Calculated properties

formula & system & theory & remark & ε$_r$^S (static, mean) & static dielectric constant normal to the film at fixed strain & direction-averaged optical permittivity & clamped static relative permittivity along a (long axis) & ε$_{22}$^S (static) & ε$_{cc}$(0) at fixed strain, c being the polar axis \\
\hline
Al-doped polar orthorhombic ZrO$_2$ (Pca2₁) with Al on 6.25% of cation sites and charge-compensating vacancies on 1.56% of O sites & (111) film, ε$_{xx}$ = ε$_{yy}$ = +1%, single SQS cell (Zr$_{30}$Al$_2$O$_{63}$) & DFT-PBEsol & not checked against measurements & 30.3 & 32.7 & 5.38 & 22.7 & 31.1 & 37.1 \\